DFT results

compound & space group & case & functional & energy relative to the unstrained structure [meV per atom] & mean in-plane stress σ$_∥$ (positive = tensile) [GPa] \\
\hline
CsPbCO$_3$F & P$\bar{6}$m2 & +1.5% biaxial strain in the (0001) plane & PET-OMat-S (machine-learned potential) & 2.131 & 1.174 \\